Calculated properties

a Si vacancy near the interface of nitrided SiO2 on Si(110), 2.7 Å into the Si from interface 1, at a site bonded to 4 Si by DFT-HSE06 (remark: one site in one model) → total spin moment in charge state -2 0.00 μ_B, shortest Si···Si separation across the vacancy, charge state -2 2.53 Å
Aurivillius-phase SrBi2Ta2O9 [Cmc21], interstitial Co by DFT-r2SCAN (remark: a lower state may be missing) → local magnetic moment on the Co atom in charge state +4, within its PAW sphere 2.07 μ_B, local magnetic moment on the Co atom in charge state +3, within its PAW sphere 1.67 μ_B
baddeleyite (zirconia), complex of hafnium at the zirconium position and nitrogen at the oxygen position (Hf_Zr–N_O), charge -1, on the O site with 4 Zr at 2.15 to 2.27 Å, atom: O with 2 Zr at 2.05 to 2.14 Å and 1 Hf at 2.11 Å, 2.1 Å from the defect by PBEsol ΔSCF on r²SCAN geometries (remark: such values missed their lab check) → O 1s core-level shift relative to the same site in the perfect crystal -0.28 eV, O 1s XPS chemical shift vs. the mean of all oxygen sites in the defect-free crystal -0.51 eV
InGaZnO4 (amorphous), O atom (bonded to 1 In, 1 Ga and 1 Zn; 3.39 Å from the defect) at an O vacancy holding one H (charge -1; as H on metal; the missing O was bonded to 3 In; nearest metals In at 1.7 Å, In at 1.8 Å, In at 2.2 Å, Zn at 3.1 Å and In at 3.2 Å) by DFT-r2SCAN (remark: not checked against measurements; a learned potential made the glass; it may ionize in a larger cell; metals trap two of the electrons, and in HSE06 such forms are almost never as stable as charge +1; without the cell's charged background, about 0.2 eV higher per unit of positive charge; with the core hole its sign may differ) → initial-state chemical shift of the O 1s binding energy from its mean in the defect-free film -0.40 eV, defect-induced initial-state shift in the O 1s binding energy of the same atom 0.11 eV
elementary step CHCHCHC* → CCHCHC* + H* on Si-terminated MoSi2(10-11) (hexagonal phase) by RPBE//rev-vdW-DF2 (remark: not checked against measurements) → energy change of the surface reaction, each species adsorbed on its own 0.33 eV
tantalum [P42/mnm], He–vacancy complex, lowest in energy of the symmetry-distinct Ta sites, He–Ta coordination number 2 by DFT-r2SCAN → nearest He–Ta separation 2.01 Å, He offset from the closest perfect-lattice Ta position (a vacancy) 0.84 Å
reaction Si3H8* → SiH3SiH2SiH2* + H* on Si-terminated IrSi(011) (axes b < a < c) precovered with 2.5 CH2CHCH2 per nm², surface cell area 1.57 nm² by optB88-vdW//rev-vdW-DF2 (remark: the same calculation in rev-vdW-DF2 missed its lab check on clean surfaces' barriers; the saddle has no imaginary mode on a rigid slab; the layer rearranges into a higher form than its reference, and a lower one may exist; the saddle is mainly another motion than the bond's breaking; it binds differently on the clean surface; the clean surface's value is doubtful) → transition-state energy relative to that on the clean surface, both referenced to the gas phase 0.48 eV
beta-Si3N4 [P63/m], Hf on Si's site next to P on Si's site, charge -3 by DFT-r2SCAN → q_Bader(N) for one atom 4.0 Å from the defect center -2.30 e, q_Bader(Si) for one atom 4.7 Å from the defect center 3.08 e
lone O ad-atom on W(100) by RPBE (remark: not checked against measurements) → E_ad, free-atom reference (negative for exothermic adsorption) -6.868 eV
amorphous In-Ga-Zn oxide (In:Ga:Zn = 1:2:1), Zn atom (with a share of the trapped electrons; neighbours O at 1.97, 2.11 and 2.15 Å; nearest metal Ga at 2.58 Å; 1.71 Å from the defect) at an O vacancy holding one H (charge -1; as H on metal; the missing O was bonded to 1 In, 1 Ga and 1 Zn; nearest metals Ga at 1.6 Å, Zn at 1.7 Å, In at 2.5 Å, Zn at 3.2 Å and Ga at 3.2 Å) by HSE06 ΔSCF on r²SCAN geometries (remark: not checked against measurements; a learned potential made the glass; metals trap two of the electrons, and in HSE06 such forms are almost never as stable as charge +1; without the cell's charged background, about 0.2 eV higher per unit of positive charge) → ΔE_B(Zn 2p) with respect to the pristine-film Zn average -0.24 eV
Ti substituted for Si at the coincidence heterointerface between (110)-oriented tetragonal MoSi2 and (0001)-oriented β-Si3N4, one solute per 0.53 nm² of interface, lattice-matched at 3:1 surface cells with a 29.9° twist, mismatch strain of 3.1% and 2.8% taken up by Si3N4 by RPBE (remark: the same calculation in r2SCAN missed its lab check; an idealized interface, with no sites tried inside the Si3N4; the fracture surfaces are metastable; includes a transfer of charge that parted faces wouldn't have) → Rice-Wang embrittlement energy per solute atom, signed negative for embrittlers and positive for cohesion enhancers, solute ending up on the Si3N4 fracture surface 0.91 eV
gas-phase ion-pair formation e⁻ + GaMe2(NC4H8) → GaMe(NC4H8)⁺ + CH3⁻ + e⁻, ligand: pyrrolidino by CCSD(T)//ωB97X-D3(BJ) (remark: not checked against measurements) → thermochemical threshold at 0 K 9.26 eV
amorphous Ga-Zn-O with Ga:Zn = 5:1, O atom (bonded to 3 Ga; 2.72 Å from the defect) at interstitial H (charge +1; as a hydroxyl; nearest metals Ga at 2.3 Å, Ga at 2.4 Å, Ga at 2.7 Å, Ga at 2.9 Å and Ga at 3.1 Å) by HSE06 on r²SCAN geometries (remark: such values missed their lab check; a learned potential made the glass) → ¹⁷O quadrupole coupling C_Q (eQV_zz/h) 4.87 MHz
pristine Ag(111), C atom (in C2H5Zn; bonded to 3 H and C) of the adsorbed product of the step ZnEt2 → ZnEt* + Et*, adsorbed at a surface density of 0.87 × 10¹⁴ per cm² by r²SCAN ΔSCF on r²SCAN+rVV10 geometries (remark: not checked against measurements; the product may have lower forms; a charge-transfer final state, so the main line may lie higher) → C 1s CLS (reference: C bonded to 3 H and C in gas-phase Et2Zn, work function φ of the adsorbate-free surface added) -1.47 eV, final-state (screening) part of the C 1s shift (relative to C bonded to 3 H and C in gaseous ZnEt2, after adding the adsorbate-free surface's work function) -1.80 eV
α-cristobalite SiO2(101) slab bearing 4.9 single silanols (≡Si-OH) per square nanometer of surface, band of the torsion of CH3 bonded to N (mixed with the skeletal bend at N bonded to two C and Si; one mode per cell) at the reacting site after the step Hf-O-H* + SiH(NMe2)3 → Hf-O-SiH(NMe2)2* + HNMe2 (earlier: HfCl4 binds at O-H and loses Cl as HCl, then H2O replaces the grafted group's Cl with OH, releasing HCl (three times)), cell area 1.6 nm² by r²SCAN+rVV10 (remark: such values missed their lab check in r2SCAN+rVV10; the product may have lower forms) → harmonic frequency 307 1/cm, ω_harm (D in place of H) 262 1/cm
unsupported (001) nanosheet comprising 6 cationic layers of orthorhombic Pca21-Hf0.5Zr0.5O2, polarization along c, alternating Hf and Zr planes, 1×2 surface cell, 2 × (OH⁻ on +P, H⁺ on −P), 2 Ga on Hf sites and 1 O vacancy per 53 Å² cell, dopants in the surface cation layer on the +P side by PBEsol on r²SCAN+rVV10 geometries (remark: not checked against measurements) → Ga solution energy with β-Ga2O3 as the Ga source and monoclinic HfO2 as the sink 0.073 eV per Ga